Calculated properties

the study of doping limits (r2SCAN+rVV10, against HSE06's band edges) gives NaSiP (P6_3mc, No. 186) a p-type pinning energy relative to the VBM of -0.39 eV, an n-type doping limit below the conduction band minimum of -0.21 eV and a larger of the n-type and p-type doping limits of -0.21 eV.